Calculated properties

lithium silicofluoride (Li2SiF6) (P321), (11-20) face by r2SCAN => surface energy σ 0.37 J m-2
CsK2LiGe4 (1 0 1) (Pnma) by r2SCAN (remark: may be polar) => surface energy σ 0.33 J m-2
nitrogen(IV) oxide (NO2) (Pnma), (0 1 0) face by r2SCAN+rVV10 => surface energy σ 0.20 J m-2
ScCr6IrTe12 (P-31m), (0001) surface by r2SCAN => surface energy σ 0.38 J m-2
Zr5Pb3O (0001) (P6_3/mcm) by r2SCAN => surface energy σ 1.14 J m-2
RuO(OH) (Pmn2_1), (1 1 0) face by r2SCAN (remark: perhaps lowered by a distortion) => surface energy σ 1.13 J m-2
V4MnFe3 (1 0 2) (P-4m2) by r2SCAN => surface energy σ 2.55 J m-2
HfPtAl (1 1 1) (F-43m) by r2SCAN => surface energy σ 1.54 J m-2
Fe7Al (2 0 -1) (C2/m) by r2SCAN => surface energy σ 2.59 J m-2
HgSnS (0 0 1) (P2_1/m) by r2SCAN+rVV10 => surface energy σ 0.27 J m-2
BaSi(PO4)2 (C2/m), (112) surface by r2SCAN => surface energy σ 0.84 J m-2
Ta3Fe3BiSb2 (10-12) (P3m1), no spin by PBEsol (remark: may be polar) => surface energy σ 2.21 J m-2
Rb3UTe4 (0 1 0) (P2/c) by r2SCAN+rVV10 => surface energy σ 0.25 J m-2
Cs2Au2Sn (1 1 0) (I4_1/amd) by r2SCAN (remark: perhaps lowered by a distortion) => surface energy σ 0.31 J m-2
CaAg2F8 (1 1 2) (P4/mcc) by r2SCAN => surface energy σ 0.36 J m-2
LiGe2P3 (1 1 1) (Cmc2_1) by r2SCAN => surface energy σ 0.67 J m-2
Li4Pm2TlIn (P4/mmm), (100) surface by r2SCAN+rVV10 => surface energy σ 1.15 J m-2
Na4MgWO6 (1 3 1) (C2) by r2SCAN+rVV10 => surface energy σ 0.96 J m-2
MAB phase manganese aluminium boride (1 0 1) (Cmmm) by r2SCAN => surface energy σ 2.12 J m-2
FeNiSi (Pnma), (101) surface by r2SCAN => surface energy σ 2.06 J m-2
Cs2CdSe3 (2 1 -1) (Cc) by r2SCAN+rVV10 => surface energy σ 0.29 J m-2
U2Ir3Zn (10-10) (P6_3/mmc) by r2SCAN => surface energy σ 1.92 J m-2
CsKLiSb (0001) (P-3m1) by r2SCAN => surface energy σ 0.04 J m-2
α-trigermanium tetranitride (21-30) by r2SCAN (remark: may be polar) => surface energy σ 2.17 J m-2